crystal & symmetry & system & functional & remark & result \\
\hline
W4Si3Ge5 & Imm2 & - & HISS+SOC & - & average DOS within approximately ±0.4 eV of the Fermi level 0.094 states/eV per atom \\
orthorhombic CoPd$_{3}$Si$_{8}$ & Cmmm & in the unit cell of CoNi$_{3}$Si$_{8}$ & PBEsol & - & average DOS within approximately ±0.4 eV of the Fermi level 0.141 states/eV per atom \\
orthorhombic LiMg$_{2}$Ir$_{3}$Ni$_{3}$Ga$_{3}$ & Imm2 & - & PBEsol & - & average DOS within approximately ±0.4 eV of the Fermi level 0.338 states/eV per atom; isotropic shear modulus μ (Hill approximation) 66.49 GPa; Young's modulus (Voigt–Reuss–Hill average) 176.4 GPa; highest zone-center phonon frequency of the computed cell 471.9 cm-1; alloy formation enthalpy from the F$\bar{4}$3m parent compounds MgIrNiGa and LiIrNiGa -4.394 meV per atom; polycrystalline Poisson's ratio ν (Hill average) 0.327 \\
monoclinic Ca$_{4}$YScTe$_{6}$ & C2/m & - & PBEsol & - & average DOS within approximately ±0.4 eV of the Fermi level 0.418 states/eV per atom; isotropic shear modulus μ (Hill approximation) 29.22 GPa; Young's modulus (Voigt–Reuss–Hill average) 73.03 GPa; polycrystalline Poisson's ratio ν (Hill average) 0.250; polycrystalline longitudinal sound velocity 4.165 km s⁻¹; S-wave velocity of the polycrystalline material 2.405 km s⁻¹ \\
monoclinic VTeSe & P2/m & - & LDA & - & average DOS within approximately ±0.4 eV of the Fermi level 0.822 states/eV per atom; near-E$_{F}$ spin polarization 15.49 %; largest single-site spin moment (m$_{max}$) 0.864 μB \\
tetragonal Ba$_{6}$InGaO$_{10}$ & I$\bar{4}$2m & +1.5% biaxial strain parallel to (001) & HSE06 & - & average DOS within approximately ±0.4 eV of the Fermi level 0.806 states/eV per atom; E$_{strain}$ 2.561 meV per atom; mean biaxial stress (tension positive) 1.450 GPa \\
cubic VMo & Pm$\bar{3}$m & (1+1) SL & HISS & - & average DOS within approximately ±0.4 eV of the Fermi level 0.694 states/eV per atom \\
tetragonal Sc$_{2}$MnNiAu$_{8}$ & I4/mmm & - & LDA (VWN) & - & average DOS within approximately ±0.4 eV of the Fermi level 0.548 states/eV per atom; near-E$_{F}$ spin polarization -11.24 %; largest single-site spin moment (m$_{max}$) 3.877 μB \\
trigonal Sc$_{5}$FeTe$_{6}$ & P$\bar{3}$1m & - & r²SCAN & - & average DOS within approximately ±0.4 eV of the Fermi level 0.675 states/eV per atom; near-E$_{F}$ spin polarization -16.89 %; largest single-site spin moment (m$_{max}$) 2.932 μB \\
triclinic LiSe$_{5}$S$_{3}$ & P1 & - & PBEsol+D3(BJ)+SOC & - & average DOS within approximately ±0.4 eV of the Fermi level 0.280 states/eV per atom \\
Ba2Rh4Ga2AsP & Amm2 & - & r²SCAN+D3(BJ)-ATM+SOC & - & average DOS within approximately ±0.4 eV of the Fermi level 0.294 states/eV per atom; alloy formation enthalpy from the I4mm parent compounds BaRh$_{2}$GaAs and BaRh$_{2}$GaP 1.573 meV per atom \\
tetragonal PtSi & P4/nmm & - & HSE06 & - & average DOS within approximately ±0.4 eV of the Fermi level 0.113 states/eV per atom \\
Ti3V3C4Si2 & P3m1 & on the lattice of Ti3Ta3C4Si2 & vdW-DF-cx & - & average DOS within approximately ±0.4 eV of the Fermi level 0.503 states/eV per atom \\
orthorhombic Hf$_{3}$ScN & Cmcm & - & r²SCAN & - & average DOS within approximately ±0.4 eV of the Fermi level 0.623 states/eV per atom; highest zone-center phonon frequency of the computed cell 582.1 cm-1 \\
rhombohedral CaNbO$_{3}$ & R$\bar{3}$c & - & HSE06 & - & average DOS within approximately ±0.4 eV of the Fermi level 0.272 states/eV per atom \\
Ti3Ta2NbCu3Ru3 & Cmm2 & - & r²SCAN & - & average DOS within approximately ±0.4 eV of the Fermi level 0.633 states/eV per atom \\
monoclinic NiCu$_{5}$ & C2/m & - & mBEEF & - & average DOS within approximately ±0.4 eV of the Fermi level 0.427 states/eV per atom \\
orthorhombic TaPt & Pmma & - & HSE06 & - & average DOS within approximately ±0.4 eV of the Fermi level 0.604 states/eV per atom; highest zone-center phonon frequency of the computed cell 199.2 cm-1 \\
CaYRh2 & Cmmm & - & WC & - & average DOS within approximately ±0.4 eV of the Fermi level 0.422 states/eV per atom \\
tetragonal Zr$_{4}$Hf$_{4}$SiGe$_{3}$ & I4mm & - & r²SCAN & - & average DOS within approximately ±0.4 eV of the Fermi level 0.646 states/eV per atom \\
rhombohedral VFeO$_{3}$ & R3c & - & BEEF-vdW & - & average DOS within approximately ±0.4 eV of the Fermi level 0.980 states/eV per atom; near-E$_{F}$ spin polarization 0.45 %; largest single-site spin moment (m$_{max}$) 3.611 μB; alloy formation enthalpy from the R$\bar{3}$c parent compounds Fe$_{2}$O$_{3}$ and V$_{2}$O$_{3}$ -46.89 meV per atom \\
orthorhombic TiAgZnIn & Cmm2 & - & WC & - & average DOS within approximately ±0.4 eV of the Fermi level 0.580 states/eV per atom \\
orthorhombic Nb$_{2}$Pd$_{3}$Pt$_{3}$ & C222 & - & HISS & - & average DOS within approximately ±0.4 eV of the Fermi level 0.335 states/eV per atom; alloy formation enthalpy from the I4/mmm parent compounds NbPd$_{3}$ and NbPt$_{3}$ -8.904 meV per atom \\
cubic NiSi$_{2}$ & Fm$\bar{3}$m & - & MS0 & - & average DOS within approximately ±0.4 eV of the Fermi level 0.273 states/eV per atom \\
orthorhombic Co$_{2}$CuAl & Fmmm & - & WC & - & average DOS within approximately ±0.4 eV of the Fermi level 1.282 states/eV per atom; near-E$_{F}$ spin polarization -69.14 %; largest single-site spin moment (m$_{max}$) 1.081 μB \\
orthorhombic V$_{6}$Mo$_{3}$MnCr$_{2}$ & Cmmm & +2.4% uniaxial strain parallel to [010] & WC & - & average DOS within approximately ±0.4 eV of the Fermi level 0.790 states/eV per atom \\
Cr3Si-type Nb$_{3}$Rh & - & - & SCAN+rVV10 & - & average DOS within approximately ±0.4 eV of the Fermi level 0.779 states/eV per atom \\
orthorhombic AuAsS & Pnma & in the unit cell of CuAsS & vdW-DF-cx & - & average DOS within approximately ±0.4 eV of the Fermi level 0.199 states/eV per atom \\
orthorhombic Zr$_{6}$Cr$_{3}$Ir$_{2}$Pt & Cmmm & - & PBEsol & doubtful: it relaxed to a cell whose proportions differ from the given one's by over 8% & average DOS within approximately ±0.4 eV of the Fermi level 0.804 states/eV per atom; near-E$_{F}$ spin polarization -31.72 %; highest zone-center phonon frequency of the computed cell 246.3 cm-1; largest single-site spin moment (m$_{max}$) 0.966 μB; alloy formation enthalpy from the P4/mmm parent compounds Zr$_{2}$CrPt and Zr$_{2}$CrIr -0.864 meV per atom \\
monoclinic LaYSbBi & Cm & - & TM & - & average DOS within approximately ±0.4 eV of the Fermi level 0.181 states/eV per atom \\
tetragonal InHfIr$_{2}$ & I4/mmm & - & r²SCAN & - & average DOS within approximately ±0.4 eV of the Fermi level 0.223 states/eV per atom; highest zone-center phonon frequency of the computed cell 187.2 cm-1 \\
tetragonal Hf$_{4}$CoMg & P4/mmm & - & r²SCAN & - & average DOS within approximately ±0.4 eV of the Fermi level 0.608 states/eV per atom; near-E$_{F}$ spin polarization -2.53 %; highest zone-center phonon frequency of the computed cell 249.2 cm-1; largest single-site spin moment (m$_{max}$) 1.380 μB \\